DFT results

When the P_Ni substitutional defect at the (110) twin boundary in MnP-type NiSi (substituting on the most compressed Ni site, one solute atom per 0.68 nm²) is calculated with r2SCAN (remark: not checked against measurements), the segregation energy relative to a substitutional site in bulk NiSi (negative = favorable segregation) is -0.05 eV.